Computed values

* K2NaAsCl6 (space group Fm-3m), at a pressure of 1 GPa: r2SCAN harmonic mean of the directional hole effective masses 2.223 mₑ
* AlYIn2O6 (space group P3m1), at a pressure of 9 GPa: r2SCAN (remark: doubtful) harmonic mean of the directional hole effective masses 6.781 mₑ